According to r2SCAN meta-GGA, Mn2Au5 (C2/m) has an ε′(633 nm) of -8.4 and an ε″(633 nm) of 24. At the r2SCAN meta-GGA level, Sr3Au11 (Immm) shows an ε′(633 nm) of -10 and an ε″(633 nm) of 9.6. At the r2SCAN meta-GGA level, Fe5ZnAl2 (I4/mmm) shows an ε′(633 nm) of -4.3 and an ε″(633 nm) of 14. According to r2SCAN meta-GGA, Ti2CrSi6 (C222) has an ε′(633 nm) of 17 and an ε″(633 nm) of 21. At the r2SCAN meta-GGA level, YCu₄Zn₈ (I4/mmm, #139) shows an ε′(633 nm) of -13 and an ε″(633 nm) of 15. According to r2SCAN meta-GGA, AgInSn (Cm, #8) has an ε′(633 nm) of -22 and an ε″(633 nm) of 28. According to r2SCAN meta-GGA, LaAgSn (Pnma, #62) has an ε′(633 nm) of 5.2 and an ε″(633 nm) of 19. At the r2SCAN meta-GGA level, Fe₂CrAl (Fm3̄m, #225) shows an ε′(633 nm) of 1.5 and an ε″(633 nm) of 26. According to r2SCAN meta-GGA, HfTiRhIr (F4̄3m, #216) has an ε′(633 nm) of 0.14 and an ε″(633 nm) of 8.9. According to r2SCAN meta-GGA, CaTi4Rh5 (P4/mmm) has an ε′(633 nm) of 5.5 and an ε″(633 nm) of 14. According to r2SCAN meta-GGA, SrInGa₂ (Pnma, #62) has an ε′(633 nm) of 4.3 and an ε″(633 nm) of 28. According to r²SCAN+rVV10, BaAlAs₂ (Immm, #71) has an ε′(633 nm) of 6.6 and an ε″(633 nm) of 5.0. According to r²SCAN+rVV10, Sr₄Pt₃Bi₈ (P4̄m2, #115) has an ε′(633 nm) of -8.4 and an ε″(633 nm) of 6.3. At the r2SCAN meta-GGA level, YAu2Zn (Pnma) shows an ε′(633 nm) of -6.1 and an ε″(633 nm) of 16. At the r2SCAN meta-GGA level, Y₅NiPb₃ (P6₃/mcm, #193) shows an ε′(633 nm) of 3.2 and an ε″(633 nm) of 16. At the r2SCAN meta-GGA level, ZrAgZn (P6₃/mmc, #194) shows an ε′(633 nm) of -13 and an ε″(633 nm) of 32.